DFT results

AlIn6Sb7 (No. 119), neutral Sb monovacancy (site 2 of 4), calculated in a cell of 28 atoms by AM05 → calculated electronic gap between occupied and empty levels 0.000 eV
Ga2InN2As (No. 44), (100) facet, film thickness 3.4 Å by DFT-PBEsol → calculated minimum direct band gap 0.352 eV
CrW5Mo3 (No. 44) by HISS → calculated band gap Eg 0.00 eV
ordered Sn0.4375Ge0.4375Si0.125 (No. 156), In-on-Ge substitution (site 3 of 7), 1-in-21 replacement by DFT-PBEsol → energy of substitution 0.51 eV
Ga2Ru2V3 (No. 166), (10-11) facet, film thickness 3.6 Å by TM (remark: doubtful: it includes the strain energy of another functional's geometry) → surface formation energy 3.15 J m-2
La4Ag3Sn (I4/mmm), (100) surface, 13.5 Å film by PET-OMat-S (machine-learned potential) → surface formation energy 0.63 J m-2
RhPdAs, (10-10) film, about 11 Å thick (on the ordered crystal's own axes), with Ni for the outermost Pd by DFT-HSE06 → calculated band gap Eg 0.00 eV
LaMnF5 (C2/c) by mBEEF (remark: not the ground state) → maximum site-projected spin moment 4.650 Bohr magnetons
Sr8Ag (I4/mmm), (101) surface, 8.4 Å film by DFT-HSE06 (remark: doubtful) → DOS within ~0.2 eV of EF 0.971 states/eV per atom
In3Ni2 (No. 164), Re-on-Ni substitution, 1-in-12 replacement by MS1 → DOS within ~0.4 eV of EF 0.417 states/eV per atom
Pt3Hf2CdMg (No. 6) by DFT-r2SCAN → mean atomic volume 18.8 A^3/atom
IrNbSr (No. 129), (100) facet, film thickness 9.1 Å by PET-OMat-S (machine-learned potential) → surface formation energy 1.14 J m-2
SnPb5S5Se (No. 156), Cl-on-Se substitution, 1-in-4 replacement by DFT-PBEsol (remark: doubtful) → energy of substitution -0.48 eV
BiTi4N2S (No. 187), (11-20) facet, film thickness 6.4 Å by WC (remark: doubtful: it includes the strain energy of another functional's geometry) → surface formation energy 1.68 J m-2
PtNa2Te2 (No. 36) by DFT-HSE06 → calculated largest Eg near the Fermi energy 1.427 eV, calculated electronic gap between occupied and empty levels 1.427 eV
Sr2Ag2PBi (No. 156) by DFT-PBEsol → minimum optical phonon frequency ω_min at the Γ point (imaginary modes negative) 37.33 1/cm
ZnVO3 (Pnma), (001) surface, 7.5 Å film by DFT-PBEsol → electron affinity (EA) 4.59 eV
Ti6BP2 (No. 189) by DFT-HSE06 → DOS within ~0.2 eV of EF 0.253 states/eV per atom
InPt4Ba (No. 216), Eu-on-Ba substitution, 1-in-4 replacement by DFT-r2SCAN → DOS within ~0.4 eV of EF 0.596 states/eV per atom, spin polarization ratio near the Fermi energy 42.56 %, total spin moment per cell 6.66 Bohr magnetons, maximum site-projected spin moment 6.706 Bohr magnetons
ordered MgZr0.5Ti0.5O3 (No. 99) by DFT-HSE06 → calculated largest Eg near the Fermi energy 4.656 eV, calculated electronic gap between occupied and empty levels 4.656 eV
BaIr2Sn2 (I4/mmm), (100) surface, 6.7 Å film by BEEF-vdW → DOS within ~0.2 eV of EF 0.577 states/eV per atom
Ga3InZn (No. 1), Ag-on-Zn substitution, 1-in-5 replacement by DFT-PBEsol → energy of substitution -0.16 eV
Pt2AuTe3 (P-3m1), (0001) surface, 15.3 Å film by r²SCAN+SOC (remark: doubtful: it includes the strain energy of another functional's geometry) → surface formation energy 0.25 J m-2
Fe5Mn2 (No. 2) by DFT-PBEsol → ΔHf 0.06 eV atom⁻¹